Computed values

| Compound | Symmetry | Case | Theory | Remark | Result |
|---|---|---|---|---|---|
| [In(C6H12NO4)(H2O)3]²⁺(aq) | - | capped octahedral, singlet, ligand bound by 2 alcohol OH, 1 amine N and 1 carboxyl O, protonated at coordinated alcohol O ×2; ligand, in any protonation state: bicinate | B3LYP-D4/C-PCM with no outer waters | - | In–O coordination distance for the bound carboxyl group 2.170 Å; shortest bond length from In to the ligand's alcohol OH 2.263 Å; longest bond length from In to the ligand's alcohol OH 2.323 Å; In–N(amine) distance 2.375 Å; shortest In–OH2 bond length 2.250 Å; maximum In–O(water) bond length 2.278 Å |
| amorphous Al2O3 on an amorphous InGaZn4O7 substrate | - | O atom (bonded to 2 Al at 1.84 to 1.89 Å and 1 Zn at 1.87 Å; 3.2 Å from the defect's centre; 0.3 Å into the amorphous Al2O3 from the interface) at C on O's site with added H (charge +3; 1.8 Å into the amorphous InGaZn4O7 from the interface) in a stack | HSE06 ΔSCF | atoms' shifts narrowly missed their lab check; one small model of the interface; includes a wider rearrangement of the stack; a lower structure may be missing | E_B(O 1s, with defect) − E_B(O 1s, same atom without defect) 0.33 eV |
| AuAl2 | Fm-3m | Cl trapped at a vacancy of Al | r2SCAN+rVV10 on rescaled r2SCAN geometries | not checked against measurements | base-10 logarithm of the number of vacancies per host atom needed to bind half of the chlorine atoms at 100 °C -31.3; base-10 logarithm of the number of vacancies per host atom needed to bind half of the chlorine atoms at 400 °C -17.1; base-10 logarithm of the number of vacancies per host atom needed to bind half of the chlorine atoms at 800 °C -10.6 |
| [CH3][N]1[Si]2[N]([CH3])[C]12[CH3] adsorbed on Ru(10-11) | - | - | rev-vdW-DF2 | a bond is so stretched that an adsorbate may be little more than its pieces | Bader charge on the adsorbate (net) 0.00 e; Δφ on adsorption at 0.93 nm² per adsorbate -1.24 eV; top harmonic vibrational frequency of the adsorbed species 3030 1/cm |
| HfO2 (polar orthorhombic, Pca2_1) co-doped with Gd on 6.25% and Ce on 3.12% of cation sites, with charge-compensating vacancies on 1.56% of the O sublattice | - | fully relaxed (zero stress), one Hf29Gd2CeO63 SQS realization, single ferroelectric domain, Voigt axes 1 ∥ long lattice vector and 3 ∥ P counted from fluorite | DFT (LDA) | not checked against measurements | 33 component of the piezoelectric strain tensor d -2.7 pm/V; 31 component of the piezoelectric strain tensor d -0.4 pm/V; 32 component of the piezoelectric strain tensor d -2.4 pm/V; 15 component of the piezoelectric strain tensor d -0.6 pm/V; 24 component of the piezoelectric strain tensor d 8.2 pm/V; effective d33,f of a film clamped by its substrate, along c -3.67 pm/V |
| Si-terminated (111) face of cubic fluorite-type NiSi2 with an isolated Ta adatom in each surface cell | - | surface termination: first layer 0.78 Å above second layer ((Ni)), surface unit cell area 151 Å² | PBEsol + Boltzmann transport | the same calculation in r2SCAN missed its lab check on pure metals | 1 - p (0 for a specular surface) 0.648; thickness-normalized surface resistivity contribution, Δρ·t per surface, thick film 18.36 μΩ cm nm; diffuse-scattering cross-section of a single defect 22.7 Å²; Δ(ρt) relative to the clean surface, per defect per nm² 6.43 μΩ cm nm |
| β-phase Si3N4(0001) with surface group densities of 6.0 nm⁻² (NH2) and 6.0 nm⁻² (NH) | - | reaction N-H* + ZnEt2 → N-ZnEt* + C2H6 (first ligand exchange), slab model with a 1.50 nm² lateral cell | ωB97M-V//r2SCAN+rVV10 with a CCSD(T) cluster correction | r2SCAN+rVV10 missed its lab check on barriers | surface reaction barrier from the adsorbed reactant, E_act 1.40 eV; ΔE_TS with reactants at infinite separation as reference 0.59 eV; reverse barrier from the adsorbed products 1.90 eV; max(E_j − E_i) over all states i and later states j of the reaction path, including the desorbed state 1.40 eV |
| one added water molecule (whole or as two hydroxyls) in amorphous In-Ga oxide (In:Ga = 2:1) | - | at a site beside a void where it rests at charge 0 as two hydroxyls, with O bonded to In at 2.16 Å, In at 2.20 Å, In at 2.46 Å, and O bonded to Ga at 2.07 Å, Ga at 2.09 Å, In at 2.38 Å | DD-PBE0 | a learned potential made the glass; not checked against measurements, and a related check on crystals missed; one site in one model | E(2 OH) − E(intact molecule) -0.81 eV |